Calculated properties

* manganese copper oxide (Mn₇CuO₈) [#123]: PBEsol (remark: not the ground state) bulk modulus 107 GPa
* LiFeF6 [R-3]: PET-OMat-S (machine-learned potential) bulk modulus 8 GPa
* PbB₂HfO₆ [#148]: PBEsol bulk modulus 116 GPa
* francium potassium aluminum chloride (Fr₂KAlCl₆) [#225]: PBEsol bulk modulus 21 GPa